Simulation summary

crystal, space group, case, functional, remark, result
BaMn3O6, C2/m, "(100) surface, ending in Ba0.5MnO (out of BaMnO) over 2 O, BaMnO and 2 O", DFT-r2SCAN, -, electron work function 3.57 eV
D023 hafnium trialuminide, No. 139, "(101) face, outermost layer a half-occupied layer of Al, subsurface Al, Al and Hf", DFT-r2SCAN, -, electron work function 4.45 eV
BaIn4, I4/mmm, dilute Sn solute, DFT-r2SCAN, it replaces In, E_sol at the solubility limit 0.07 eV; volume change 4.0 Å³ per solute atom
AgSnVO5, No. 15, "(100) face, outermost layer O, subsurface O and AgSnVO, from the bulk band edges", DFT-HSE06, -, valence band maximum below the vacuum level 7.38 eV
Ag2PbGeS4, Ama2, "(011) surface, ending in Pb2S over 2 S and, on the other side, ending in S over Ge", DFT-r2SCAN, -, average surface energy 0.44 J m⁻²; mean surface stress (fxx + fyy)/2 (tension positive) -0.1 N/m
ordered Ga0.5Al0.5Sb, No. 160, "V_Sb, site 3a at 0 0 0.63", r2SCAN+rVV10 with HSE06 band edges, -, (-/2-) double acceptor level above the valence band 0.54 eV; (-/2-) double acceptor level below the conduction band 0.51 eV; (2-/3-) triple acceptor level above the valence band 0.63 eV; (2-/3-) triple acceptor level below the conduction band 0.42 eV
Mg2Pd3Cu, No. 164, "(11-20) face, outermost layer Mg2Pd3Cu, subsurface Mg2Pd3Cu", DFT-r2SCAN, -, electron work function 4.22 eV
Ca2PtSnO6, No. 14, "Er_Ca, in the growth that favours it most", r2SCAN with HSE06 band edges, further charges may be stable, formation energy in the +1 charge state with the Fermi level at the valence band maximum -0.88 eV; formation energy in the 0 charge state with the Fermi level at the valence band maximum 1.33 eV